DFT results

crystal, space group, case, theory, remark, result
CsAsSe2, "Pbca, no. 61", small hole polaron, r2SCAN+rVV10, no self-trapped carrier was found, trapping energy 0.00 eV
β-hafnium molybdate, "C2/c, no. 15", small hole polaron, DFT (r2SCAN), -, trapping energy 0.54 eV; level above valence band 1.73 eV; distortion energy 1.19 eV; hopping barrier 0.22 eV
indium titanate (In2TiO5), "Pnma, no. 62", small hole polaron, DFT (r2SCAN), -, trapping energy 0.71 eV; level above valence band 1.86 eV; distortion energy 1.15 eV; hopping barrier 0.35 eV
gudmundite (FeSbS), -, small hole polaron, DFT (r2SCAN), no self-trapped carrier was found, trapping energy 0.00 eV
keutschite (AgCu2AsS4), -, small hole polaron, DFT (r2SCAN), no self-trapped carrier was found, trapping energy 0.00 eV
4H-silicon carbide, -, self-localized electron, DFT (r2SCAN), no self-trapped carrier was found, trapping energy 0.00 eV
tellurium dioxide (TeO2), "Fdd2, no. 43", small hole polaron, DFT (r2SCAN), -, trapping energy 0.46 eV; level above valence band 1.45 eV; distortion energy 0.99 eV; hopping barrier 0.25 eV
Mg3MoN4, "Pmn21, no. 31", self-localized electron, DFT (r2SCAN), -, trapping energy 0.30 eV; level below conduction band 0.90 eV; distortion energy 0.60 eV; hopping barrier 0.14 eV
Au(SeO3)Cl, "P-1, no. 2", self-localized electron, r2SCAN+rVV10, -, trapping energy 0.09 eV; level below conduction band 0.59 eV; distortion energy 0.50 eV; hopping barrier 0.09 eV
KH4F5, "I41/a, no. 88", small hole polaron, DFT (r2SCAN), -, trapping energy 2.93 eV; level above valence band 6.77 eV; distortion energy 3.84 eV
ScSbTe3, "Pnma, no. 62", self-localized electron, r2SCAN+rVV10, no self-trapped carrier was found, trapping energy 0.00 eV
chalcopyrite silver gallium selenide, -, small hole polaron, DFT (r2SCAN), no self-trapped carrier was found, trapping energy 0.00 eV
cubic KY3F10, -, small hole polaron, DFT (r2SCAN), -, trapping energy 1.94 eV; level above valence band 4.59 eV; distortion energy 2.65 eV
In3(PO4)2, "I-43d, no. 220", self-localized electron, DFT (r2SCAN), -, trapping energy 0.73 eV; level below conduction band 1.77 eV; distortion energy 1.04 eV
Hf2N2Se, "P63/mmc, no. 194", self-localized electron, DFT (r2SCAN), no self-trapped carrier was found, trapping energy 0.00 eV
C6H6NNaO3S, "P21/c, no. 14", small hole polaron, r2SCAN+rVV10, -, trapping energy 0.50 eV; level above valence band 1.10 eV; distortion energy 0.60 eV; hopping barrier 0.50 eV